{"compound": "the product complex of the gas-phase silylation Co(tmeda)Cl2 + SiH4 → Co(tmeda)(SiH3)Cl + HCl", "system": "quartet; tmeda: tetramethylethylenediamine", "method": "ωB97X-D3(BJ)", "H–Cl distance (bond formed in the reaction) [Å]": 1.31, "Mayer bond order of the H–Cl bond formed in the reaction": 0.88}
{"compound": "hydroxylated α-cristobalite SiO2(101) (single silanols, 4.9 OH/nm²)", "system": "Hf atom (in C9H17HfN2O3; bonded to 2 N and 5 C, and to O of the surface) of the adsorbed product of the step O-Hf(C5H5)(NMe2)2* + O3 → O-Hf(C5H5)(NMe2)(NMeCH2-OOOH)* (earlier: HfCp(NMe2)3 binds at O-H and loses NMe2 as HNMe2), adsorption density 0.61 nm⁻²", "method": "PBEsol ΔSCF on r2SCAN+rVV10 geometries", "remark": "not checked against measurements; the product may have lower forms; less sure for a transition metal in a compound", "shift in Hf 4f7/2 binding energy from that of Hf bound to 3 N and 5 C in tris(dimethylamido)cyclopentadienylhafnium vapour [eV]": 1.15}
{"compound": "amorphous InGaZnO4 with 6.9 OH per nm²", "system": "C atom (bonded to 3 H and Ga; one of 3 alike) of intact adsorbed GaMe3, coverage 0.86 per nm²", "method": "HSE06 ΔSCF on r2SCAN+rVV10 geometries", "remark": "not checked against measurements; one small patch, and a learned potential made the glass; the surface is metastable, as it has a lower form; at best metastable, as a reacted form is lower", "chemical shift ΔE_b of the C 1s core level relative to C with 3 H and one Ga as bonded neighbours in an isolated Ga(CH3)3 molecule [eV]": -1.31}
{"compound": "molybdenum phosphide", "space_group": "P-6m2", "system": "free-standing 1.11 nm thick (0001) film, thickness 7 atomic layers, two Mo-terminated surfaces, plus an ordered top-side H adlayer, areal density 5.5 at./nm²", "method": "RPBE on rescaled r2SCAN geometries", "electronic density of states D(E_F) per atom of the conducting material [states/(eV atom)]": 0.918}
{"compound": "B–H bond scission in adsorbed BH to give adatoms on chlorine-precovered Mo(110) (8.9 Cl atoms/nm²)", "system": "slab cell with a surface area of 1.12 nm²", "method": "harmonic transition-state theory on RPBE//rev-vdW-DF2", "remark": "the surface itself rearranges; the layer rearranges into a higher form than its reference, and a lower one may exist; an adsorbed atom has sunk below the surface; the barrier may be too high, as the path starts above the reactants' lowest state", "common logarithm of the rate constant of the back reaction in s⁻¹ per site, at 300 °C and unit coverages": 4.3}
{"compound": "wurtzite GaN", "space_group": "P63mc", "system": "B migration by the interstitial mechanism, path: the lowest for long-range travel within one plane, charge +3", "method": "PBEsol", "remark": "a rival form or path lies close; not checked against measurements", "minimum eigenvalue of ΔP_ij = P_ij(saddle) − ⟨P_ij(ground state)⟩, averaged over orientations, P being the elastic dipole tensor (positive for expansion) [eV]": -2.3, "middle principal value of the elastic dipole difference between the transition state and the orientational average of the ground state, positive for expansion [eV]": -0.3, "maximum eigenvalue of the elastic dipole difference P_saddle − ⟨P_gs⟩, with ⟨ ⟩ the average over orientations (positive = expansive) [eV]": 7.5}
{"compound": "titanium disilicide", "space_group": "Fddd", "system": "C trapped at a vacancy of Si, C with 3 Si and 1 Ti neighbors", "method": "PBEsol on rescaled r2SCAN geometries", "remark": "not checked against measurements", "vacancy trapping energy of interstitial carbon neglecting zero-point energy (positive when trapping is favorable) [eV]": 1.43, "E_b(C–vacancy) for interstitial C (positive = bound, incl. r²SCAN ZPE) [eV]": 1.43}
{"compound": "antipolar Pbca HfO2 (211) slab in vacuum (5 cation layers)", "system": "indices based on a 10.0 × 5.2 × 5.0 Å unit cell, +1.5% in-plane biaxial strain, no adsorbates", "method": "r2SCAN+rVV10", "remark": "not checked against measurements", "mean bond length of surface oxygen with 2 cation neighbours [Å]": 1.99, "mean Bader charge q_B of μ_2-O at the surface [e]": -1.26, "mean bond length of surface oxygen with 3 cation neighbours [Å]": 2.17, "mean Bader charge q_B of μ_3-O at the surface [e]": -1.34, "mean bond length of surface oxygen with 4 cation neighbours [Å]": 2.19, "mean Bader charge q_B of μ_4-O at the surface [e]": -1.34}